Simulation summary

formula	space group	system	functional	calculated band gap [eV]	experiment
N₆Nb₄TiV	Pmm2	at 8 GPa	PBEsol	0.00	-
Ga-III	I4/mmm	-	PBEsol	0.00	Ga (phase not stated): band gap 0 eV (a metal, no gap)
MoO₆W	Imma	at 1.5 GPa	r2SCAN	0.49	-
CCaN₂	R3̄m	+1% biaxial strain in the (0001) plane	PBE0@PBE	5.51	-
AlAsGaSb	R3m	-	r2SCAN+D3(BJ)	0.86	-
In₂SSe	Pnma	-	HSE06	1.49	-
SiTi	P4/nmm	-	SCAN	0.00	SiTi (Pnma): band gap 0 eV (metallic, no gap)
ZrO2	P42/nmc	at 2 GPa	GW (G₀W₀@PBE)	5.51	ZrO2 (tetragonal, P42/nmc) at ambient pressure: band gap 5.8 eV